DFT results

With TPSS, we obtain for Ti2Ni3Cu3 (No. 155) a theoretical VBM–CBM gap of 0.00 eV.

Calculations on PdCd2 (C2/m) with GGA-PBEsol yield a cell volume per atom of 17.6 Å³ per atom.